DFT results

In2Ag2SeSTe2 [No. 5] was studied in r2SCAN0, where its energy of mixing from AgInSeTe and AgInSTe in the I212121 structure equals -0.334 meV/atom.